Simulation summary

* monoclinic Sc2NiPdSb2 (space group Pm, #6): r²SCAN shifted to the HSE06 gap refractive index n in the crystallographic c direction at λ = 589 nm 4.55, n(589 nm) for E ⊥ bc 4.61, refractive index along the b axis at 589 nm 4.60
* TlHg2PdBr8 (space group P-1): r²SCAN+rVV10 shifted to the HSE06 gap index of refraction at 589 nm for light polarized almost perpendicular to the ac-plane 2.24, n(589 nm) for E ⊥ bc 2.55, index of refraction at 589 nm for light polarized 4° from the c-axis 3.93
* rhombohedral ordered KIn0.5Ga0.5F3 (space group R-3, #148): r²SCAN shifted to the HSE06 gap ordinary refractive index at 589 nm 1.63, refractive index n in the crystallographic c direction at λ = 589 nm 1.66
* monoclinic Ba2Ti6O11N2 (space group Cm, #8): r²SCAN shifted to the HSE06 gap index of refraction at 589 nm for light polarized 19° from the c-axis 2.31, refractive index along the b axis at 589 nm 2.36, refractive index at 589 nm in a direction 27° from the a axis 2.52